Calculations on Na2UO4 (Pbam) with an optimally tuned hybrid with spin-orbit coupling yield a calculated band gap of 4.37 eV.

With r2SCANh, we obtain for Zn₄O₉As₂ (P2₁/c) a calculated band gap of 3.51 eV.

Calculations on Mo₃MgS₄ (P-1) with r2SCAN+rVV10 yield a calculated band gap of 1.31 eV.

With hybrid DFT (HSE06), we obtain for GaIn₂Cu₃Te₆ (C2) a calculated band gap of 1.14 eV.

Calculations on MnMg₂BiO₆ (P1) with r2SCAN+U yield a calculated band gap of 0.87 eV.

With an optimally tuned hybrid with spin-orbit coupling, we obtain for YInP₂O₈ (I-4m2) a calculated band gap of 6.81 eV.

Calculations on WY₆O₁₂ (R-3) with DD-RSH-CAM with spin-orbit coupling yield a calculated band gap of 5.71 eV.

With r2SCANh, we obtain for CrCuSbO₆ (P4₂nm) a calculated band gap of 1.22 eV.

With DD-r2SCANH with spin-orbit coupling, we obtain for Lu₂O₄ (C2/m) a calculated band gap of 7.05 eV.

With DFT (r2SCAN), we obtain for Sr₂FeC₂N₂ (Ibam) a calculated band gap of 0.91 eV.

Calculations on Zn₂HgS₃ (Fdd2) with r2SCANh yield a calculated band gap of 2.08 eV.

Calculations on Ge₂Sb₂Se₅ (P-3m1) (start: r²SCAN) with GW (G₀W₀@r2SCAN) yield a calculated band gap of 0.51 eV.